First-principles data

[PET-OMat-S (machine-learned potential)] BaSrZnAs2 (space group Cmc21), neutral Sr on the Ba site, 30-atom cell, from the pure elements: E_form = 0.07 eV
[AM05] Hg2ZnSe3 (space group P3m1), neutral Se vacancy (next to 3 Hg and 1 Zn), 24-atom cell, from the pure elements (remark: doubtful: it includes the strain energy of another functional's geometry): E_form = 2.02 eV
[MACE-MPA-0 (machine-learned potential)] YPt2Al (space group R-3m), neutral Pt vacancy, 32-atom cell, from the pure elements: E_form = 1.51 eV
[r²SCAN-L] Au5Ag (space group P4/mmm), neutral Au vacancy (site 2 of 3), 24-atom cell, Ag-rich (remark: doubtful: it includes the strain energy of another functional's geometry): E_form = 0.22 eV
[r2SCAN] Mg5Y (space group R32), neutral C interstitial defect, 24-atom cell, Mg-rich: E_form = 0.36 eV
[r2SCAN] CaLa2Ru (space group C2/m), neutral Ru on the La site (3-fold site), 24-atom cell, from the pure elements: E_form = 2.00 eV
[r2SCAN] In7P3As4 (space group R3m), neutral In vacancy (site 2 of 7), 42-atom cell, from the pure elements: E_form = 4.00 eV
[rev-vdW-DF2] Zr6GaAl (space group P-6m2), neutral Zr vacancy (site 1 of 2), 24-atom cell, from the pure elements (remark: doubtful: it includes the strain energy of another functional's geometry): E_form = 1.88 eV
[N12] Ti6Co7Al16 (space group Fm-3m), neutral Co vacancy (site 1 of 2), 29-atom cell, from the pure elements: E_form = 1.39 eV
[PBEsol] TaNi (space group P4/mmm), neutral Ta vacancy, 32-atom cell, Ni-rich: E_form = 1.79 eV
[r²SCAN+SOC] Pb2SeTe (space group Pmm2), neutral native Te interstitial, 32-atom cell, from the pure elements (remark: doubtful: it includes the strain energy of another functional's geometry): E_form = 1.42 eV
[LDA] Cd6SnO8 (space group Fm-3m), neutral H interstitial defect, 30-atom cell, from the pure elements (remark: doubtful): E_form = -0.41 eV
[r2SCAN] YSc5N6 (space group P4/mmm), neutral N vacancy (site 3 of 4), 48-atom cell, from the pure elements (remark: doubtful): E_form = 3.78 eV
[r²SCAN+rVV10] Ca2LaAlN (space group P4/mmm), neutral La on the Al site, 30-atom cell, from the pure elements: E_form = 2.38 eV
[PBEsol] Ti6FeGe2 (space group P-62m), neutral Ge vacancy, 27-atom cell, from the pure elements: E_form = 3.79 eV
[LAK] AlBN2 (space group P-4m2), neutral N vacancy (next to 4 B), 32-atom cell, from the pure elements (remark: doubtful: it includes the strain energy of another functional's geometry): E_form = 6.86 eV